First-principles data

Within HSE06, TlZnF3 in #221 is found to have a calculated band gap of 5.1 eV. Experimentally, SrTaO2N (I4/mcm) has an optical gap of 2.2 eV (perovskite, diffuse reflectance). perovskite SrTaO2N in I4/mcm was studied in HSE06, where its calculated band gap equals 2.0 eV. Within DD-r²SCANH with spin-orbit coupling, BiScO4 in #65 is found to have a calculated band gap of 2.3 eV. CdSb2S4 in #12 was studied in HSE06, where its calculated band gap equals 1.9 eV.